| crystal | space group | functional | computed electronic band gap [eV] |
|---|---|---|---|
| thorium dodecaboride (ThB12) | Fm-3m | r²SCAN | 0.00 |